1. amorphous SiO2 surface with 4.1 OH groups per nm², band of the bend of OH bonded to Si (the highest in wavenumber of 3 such; one mode per cell) at the reacting site after the step O-H* + O-MoOCl3* → (O)2MoOCl2* + HCl (earlier: MoOCl4 binds at O-H and loses Cl as HCl), 1.5 nm² surface cell: r²SCAN+rVV10 (remark: such values missed their lab check in r2SCAN+rVV10; one small patch, and a learned potential made the glass; the product may have lower forms) harmonic wavenumber 1094 cm-1
2. non-crystalline In–Ga–Zn oxide with [In]:[Ga]:[Zn] = 3:2:1, O atom (bonded to 2 In and 1 Ga at 1.85 to 2.25 Å), pristine, quenched model 8: r²SCAN with semicore states (remark: such values missed their lab check; a learned potential made the glass) quadrupole coupling C_Q of ¹⁷O 5.05 MHz
3. gallium zinc oxide (amorphous, 1 Ga per 5 Zn), Zn atom (neighbours O at 1.96, 1.98 and 1.99 Å; H at 1.67 Å; nearest metal Zn at 2.96 Å; 1.67 Å from the defect) at interstitial H (charge -1; as H on metal; nearest metals Zn at 1.7 Å, Zn at 1.8 Å, Zn at 2.9 Å, Zn at 3.0 Å and Ga at 3.1 Å): HSE06 ΔSCF on r²SCAN geometries (remark: not checked against measurements; a learned potential made the glass; usually not the lowest form at this charge; without the cell's charged background, about 0.2 eV higher per unit of positive charge) core-level Zn 2p binding-energy shift (relative to its element's mean in the defect-free film) 0.35 eV
4. clean α-Al2O3(1-102) surface, C atom (in C3H9Si; bonded to 3 H and Si; one of 3 alike) of reacted SiMe3Cl (split into C3H9Si (on O) and Cl (on Al)), at a coverage of 0.82/nm²: PBEsol ΔSCF on r²SCAN+rVV10 geometries (remark: its lab check passed, but had no case like this; other products may be lower) core-level C 1s binding energy (from the vacuum level of the adsorbate-free surface, calibrated to one measured line) 289.57 eV
5. 5-coordinate surface site on α-AlF3(01-12), reaction Al(OiPr)* + F* + iPrOH(g) → Al(OiPr)2* + HF(g) at a top Al atom (originally bonded to 5 F), 1.92 nm² supercell: ωB97M-V//r²SCAN+rVV10 (remark: not checked against measurements; a state may be metastable) reaction energy of the ligand's uptake 0.91 eV
6. NH2/NH-terminated β-Si3N4(0001) (6.0 and 6.0 nm⁻², respectively), reaction Al-N-H* + TiCl4 → Al-N-TiCl3* + HCl (next cycle's ligand exchange; following N-H* + AlMe3 → N-AlMe2* + CH4 and then N-AlMe2* + NH3 → N-AlMe(NH2)* + CH4 and then N-AlMe(NH2)* + NH3 → N-Al(NH2)2* + CH4; the grafted Al is bonded to one N and two NH2 of the surface), cell area 1.50 nm²: r²SCAN+rVV10 (remark: this method missed its lab check on barriers) activation barrier (from the adsorbed state) 1.14 eV, transition-state energy (relative to the separated reactants) -0.98 eV, reverse barrier (from the adsorbed products) 0.24 eV, overall barrier (largest rise from any state to a later one, desorption included) 1.27 eV
7. Zr atom occupying an Ta site in amorphous Ta50N32O18, averaged over sites: PBEsol on r²SCAN geometries (remark: not checked against measurements; a learned potential made the glass) substitution energy (against bulk Zr and bulk Ta) -0.69 eV
8. the transition state of the gas-phase reaction Al(CH3CH(CH3)O)(CH3)2 + Si(OH)3(Si(OH)3) → Al(CH3CH(CH3)O)(Si(OH)3)(CH3) + Si(OH)3(CH3), singlet path, step 1 of 2; second reactant: a molecular model of an oxygen vacancy, which is an Si-Si bond; surface modeled: silica: ωB97X-D3(BJ) (remark: another of the model's groups binds in the highest saddle, which may lie too low) Si-C distance (bond that the reaction forms) 2.38 Å, Si-C Mayer bond order (bond that the reaction forms) 0.43
9. amorphous In-Ga oxide (In:Ga = 1:1), O atom (bonded to 3 In; 3.29 Å from the defect) at an O vacancy holding two H (charge +2; as one H on metal and a hydroxyl; the missing O was bonded to 3 In and 1 Ga; nearest metals In at 2.0 Å, In at 2.2 Å, Ga at 2.4 Å, In at 2.8 Å and In at 3.8 Å): DFT (r2SCAN) (remark: not checked against measurements; a learned potential made the glass; without the cell's charged background, about 0.2 eV higher per unit of positive charge; with the core hole its sign may differ) initial-state O 1s binding-energy shift (relative to its element's mean in the defect-free film) 0.07 eV, initial-state O 1s binding-energy shift (relative to the same atom without the defect) -0.11 eV
10. clean Ru(10-10) surface after uptake of 4.4 I atoms/nm², reaction HI(g) → I(surface) + 1/2 H2(g), 0.92 nm² supercell: r²SCAN+rVV10 (remark: this method missed its lab check; r2SCAN+rVV10's magnetism here may be an artefact) mean reaction energy (from zero up to this coverage) -2.62 eV
11. MgZnO2 (Pmc21, no. 26), Na in an interstitial position (Na_i), alloy with an ordered atomic arrangement: r²SCAN with HSE06 band edges (remark: a lower state may be missing) highest stable charge 1 e, lowest stable charge 0.00 e
12. otherwise clean (110)-oriented GaSb surface, reaction C(CH3)3* → H* + CH2C(CH3)2(g) (β-hydride elimination; the group's β H atom goes to a surface Sb atom that is bonded to its site) at two bonded surface atoms (Ga-C(CH3)3 and bare Sb), 1.58 nm² supercell: transition-state theory on HSE06-D3(BJ)//r²SCAN+rVV10 (remark: not checked against measurements; a lower path may exist) log10 of the rate constant of crossing the barrier in s⁻¹ (from the start of the path, 400 °C) 0.3, log10 of the rate constant of crossing the barrier in s⁻¹ (from the start of the path, 550 °C) 2.7, log10 of the rate constant of crossing the barrier in s⁻¹ (from the start of the path, 700 °C) 4.3